DFT results

## Ru(dmbd)(CO) adsorbed on Al/Ru-terminated RuAl(110), dmbd: 2,3-dimethylbutadiene
rev-vdW-DF2 results
longest intra-adsorbate C-C bond length: 1.50 Å
intramolecular C–O bond length of the adsorbed species: 1.24 Å